Simulation summary

## CdGeIn<sub>2</sub>P<sub>4</sub> (#121)
MACE-MPA-0 (machine-learned potential) results
formation energy: -0.2 eV/atom

## B<sub>2</sub>GaGeHf<sub>4</sub> (#187)
LDA results
formation energy: -0.5 eV/atom

## Al<sub>3</sub>Co<sub>2</sub>Fe<sub>7</sub> (#12)
HSE06 results
remark: doubtful: it includes the strain energy of another functional's geometry
formation energy: -0.2 eV/atom

## HfZrTi2O8 (Cm)
PBEsol results
formation energy: -3.3 eV/atom

## C<sub>3</sub>MoNbTi<sub>2</sub> (#8)
PET-OMat-S (machine-learned potential) results
formation energy: -0.7 eV/atom

## Nb<sub>3</sub>Pt<sub>8</sub>W (#71)
PBEsol results
formation energy: -0.6 eV/atom

## CuGaInTe<sub>4</sub> (#16)
PBEsol results
formation energy: -0.2 eV/atom

## Nb<sub>6</sub>NiV<sub>5</sub> (#71)
SevenNet-0 (machine-learned potential) results
formation energy: 0.0 eV/atom

## AlCoIrNi (#47)
r²SCAN results
remark: doubtful
formation energy: -0.4 eV/atom

## Ag<sub>2</sub>AlCuSe<sub>4</sub> (#82)
TM results
remark: doubtful: it includes the strain energy of another functional's geometry
formation energy: -0.2 eV/atom

## Fe<sub>5</sub>Ni<sub>6</sub>Si (#12)
MACE-MPA-0 (machine-learned potential) results
formation energy: -0.1 eV/atom

## Ag<sub>2</sub>Au<sub>3</sub>CaMg (#5)
r2SCAN+SOC results
formation energy: -0.5 eV/atom

## AuP<sub>2</sub>Si<sub>4</sub> (#12)
rev-vdW-DF2 results
remark: doubtful: it includes the strain energy of another functional's geometry
formation energy: 0.1 eV/atom

## Al<sub>2</sub>Bi<sub>2</sub>Ca (#166)
PET-OMAD-S (machine-learned potential) results
formation energy: -0.2 eV/atom

## Ga4N2AsSb (Pmm2)
HSE06 results
formation energy: 0.0 eV/atom

## Br<sub>12</sub>Cs<sub>4</sub>Pb<sub>3</sub>Sn (#87)
HSE06 results
formation energy: -1.4 eV/atom

## orthorhombic W4ReMo3Sn4 (Amm2)
r²SCAN results
formation energy: 0.1 eV/atom

## Ge<sub>2</sub>Si<sub>7</sub>Sn<sub>5</sub> (#160)
SOGGA11 results
formation energy: 0.1 eV/atom

## AsLaSbY (#160)
PBEsol results
formation energy: -1.4 eV/atom

## Ag<sub>2</sub>Mg<sub>4</sub>Pd (#166)
PBEsol results
formation energy: -0.3 eV/atom

## Na2CdMnCl6 (R3)
PET-OMat-S (machine-learned potential) results
formation energy: -1.5 eV/atom

## MnCo5Ga6 (Immm)
r²SCAN results
remark: doubtful
formation energy: -0.2 eV/atom

## AuCoPd<sub>2</sub>Sn<sub>2</sub> (#156)
rMS-RPBEl results
formation energy: -0.2 eV/atom

## TaW2Se4Te2 (P3m1)
r²SCAN results
remark: doubtful: it includes the strain energy of another functional's geometry
formation energy: -0.5 eV/atom